When Mg₃GeO₅ (space group R3̄m) is calculated with r²SCAN, the mean atomic volume is 10.1 Å^3/atom.

We ran r2SCAN+rVV10 on Fe₇Ge (space group Im3̄m) and found that its largest local moment is 2.77 Bohr magnetons, its J_s is 2.22 T, its Fermi-level spin polarization magnitude is 12 % and its E(lowest non-FM order) − E(FM) is 160 meV per magnetic atom.

When Y₂Ni₂S₅ (space group R32) is calculated with r2SCAN+rVV10, the calculated energy gap is 0.00 eV.

When Sr₂Pr₂FeGa₂ReO₁₂ (space group C2/c) is calculated with r²SCAN, the formation energy is -2.62 eV/atom.

When MnFeVO₅ (space group Pnma) is calculated with r2SCAN+U, the bulk modulus B is 102 GPa.

When CuCdO₂ (space group I4/mcm) is calculated with r2SCAN+U, the bulk modulus B is 133 GPa.

When the (11-20) surface of MgMnCo3Ge (space group P63mc) is calculated with r2SCAN+rVV10, the work function is 3.78 eV.

When Ba₂Fe₃O₇ (space group R3m) is calculated with HSE06, the largest local moment is 3.71 Bohr magnetons, the J_s is 0.00 T and the E(lowest non-FM order) − E(FM) is -313 meV per magnetic atom.

When In₅BiSe (space group Pm) is calculated with PET-MAD, harmonic, on a structure that the potential relaxed and DFT didn't, the lowest Γ-point optical phonon frequency from a machine-learned potential (negative if imaginary) is -6 cm^-1, the highest Γ-point phonon frequency without LO-TO splitting (machine-learning potential) is 222 cm^-1, the lowest cell-doubling zone-boundary phonon frequency (MLIP, imaginary modes shown as negative) is -29 cm^-1, the imaginary soft-mode frequency from an ML potential (most negative value, 0 if none) is -29 cm^-1 and the maximum phonon frequency (machine-learning potential) is 223 cm^-1.

We ran G0W0@HSE06 with spin-orbit coupling on HfZr₂Se₄ (space group Pnnm) (start: HSE06) and found that its G0W0 class margin is 0.36 eV, its E_inv (G0W0, negative for inverted bands) is -0.92 eV and its lasting inversion energy E_inv at the G_0W_0 level is -0.36 eV.

We ran r2SCAN+DMFT at 600 K with a fixed double counting, paramagnetic on W2Fe6C (space group Pmmm) (double counting: fixed, kelvin: 600) and found that its E_g (DMFT, paramagnetic) is 0.0 eV, its largest long-lived local moment along one axis in paramagnetic DMFT is 1.99 Bohr magnetons and its maximum DMFT instantaneous local moment √⟨m_z²⟩ is 2.46 Bohr magnetons.

We ran r²SCAN on Pu₅AgHg₂ (space group Cmcm) and found that its net magnetization is 3.98 μ_B/atom.

When Ag₂CrSi (space group I4/mmm) is calculated with r²SCAN, the largest local moment is 3.11 Bohr magnetons, the J_s is 0.00 T, the Fermi-level spin polarization magnitude is 0.00 % and the E(lowest non-FM order) − E(FM) is -27 meV per magnetic atom.

When AlC (space group R3̄m) is calculated with r2SCAN+rVV10, the calculated energy gap is 1.16 eV.

When Mn₃SiB (space group Pm3̄m) is calculated with PBEsol+DMFT at 600 K with a fixed double counting, the magnetic-ion contribution to the states at the poorer edge of the DMFT gap (0 if there is no gap or a wide band sets it) is 0.00 %.

When MgTa₂Mn (space group P4/mmm) is calculated with r²SCAN, the mean atomic volume is 17.6 Å^3/atom.